MACE-MPA-0 (machine-learned potential) predicts that a neutral carbon vacancy defect (site 4 of 4) in ZrSi2C3 (space group Pmm2) (48-atom cell, μi = μi(pure element)) has a defect formation enthalpy ΔHf of 1.9 eV.
HSE gives Au6AgBi5In4 (space group Fmmm) (remark: doubtful: the cell and its end members may not have kept one structure) a mixing energy relative to Au3Ag3In2 and Au3Bi3In2 in the Pmmm structure of 19.97 meV per atom.